ordered ZrI0.5Br2.5 in Amm2 by r²SCAN+rVV10 -> average Bader volume of Zr 14.2 Å³, average Bader volume of I 44.8 Å³, average Bader volume of Br 36.9 Å³
NiRu2Pt in Pmma by r2SCAN -> average Bader volume of Ni 10.4 Å³, average Bader volume of Ru 13.1 Å³, average Bader volume of Pt 16.6 Å³
MgNiIrZn in F-43m by r2SCAN -> average Bader volume of Mg 4.8 Å³, average Bader volume of Ni 14.1 Å³, average Bader volume of Ir 23.1 Å³, average Bader volume of Zn 11.4 Å³
KLiCeBr5 in C2/c by r²SCAN+U -> average Bader volume of K 23.9 Å³, average Bader volume of Li 4.0 Å³, average Bader volume of Ce 21.1 Å³, average Bader volume of Br 45.6 Å³
La3AlSn in C2/m by r2SCAN -> average Bader volume of La 30.4 Å³, average Bader volume of Al 31.1 Å³, average Bader volume of Sn 43.0 Å³
La2Ir3AuGa4 in P-4m2 by r2SCAN -> average Bader volume of La 20.9 Å³, average Bader volume of Ir 24.4 Å³, average Bader volume of Au 22.1 Å³, average Bader volume of Ga 14.0 Å³
PtB2S4O16 in P-1 by r²SCAN+rVV10 -> average Bader volume of Pt 20.6 Å³, average Bader volume of B 1.1 Å³, average Bader volume of S 3.6 Å³, average Bader volume of O 14.8 Å³
Zr2NiIn5 in P42/mnm by r2SCAN -> average Bader volume of Zr 17.2 Å³, average Bader volume of Ni 15.8 Å³, average Bader volume of In 24.2 Å³
Ag2Co2US6 in C2/m by r2SCAN -> average Bader volume of Ag 18.3 Å³, average Bader volume of Co 9.5 Å³, average Bader volume of U 17.9 Å³, average Bader volume of S 21.1 Å³
Ti3Ni2Si3 in Cmcm by r2SCAN -> average Bader volume of Ti 10.6 Å³, average Bader volume of Ni 14.0 Å³, average Bader volume of Si 16.1 Å³
Sr2V3O8 in C2/m by r²SCAN+U -> average Bader volume of Sr 17.3 Å³, average Bader volume of V 7.2 Å³, average Bader volume of O 14.2 Å³
Li3Sr2NbN4 in Pnnm by r2SCAN -> average Bader volume of Li 3.2 Å³, average Bader volume of Sr 17.6 Å³, average Bader volume of Nb 12.2 Å³, average Bader volume of N 19.7 Å³